Computed values

Ga3SSeTe, aluminum substitutional on gallium (Al_Ga) (next to 1 Ga, 1 S and 2 Te) in a sheet, x_Al = 5.56%; DFT-PBEsol (remark: doubtful); electron affinity: 3.77 eV
Rb2PdH4 (space group I4/mmm), (100) surface, 15.0 Å film; DFT-HSE06; distance between the film's outermost nuclei: 14.25 Å; shortest distance between two atoms: 1.627 Å